DFT results

HfSe [I41md], (100) surface, 5.3 Å film
functional: HSE06 hybrid DFT
work function φ: 4.2 eV